First-principles data

[PET-OMAD-S (machine-learned potential)] tetragonal Al3As2Bi(100) (I-4m2), slab thickness = 10.4 Å: E_surf = 0.6 J/m^2
[DFT (PBE)] trigonal ZrHf2CN2 (P-3m1): DOS within ~0.4 eV of EF = 0.287 states/eV per atom